AgAl(11-20) (P-6m2) (4.4 Å thick) was studied in DFT (PBEsol) (remark: doubtful), where its density of states within about 0.2 eV of the Fermi level equals 0.513 states/eV per atom.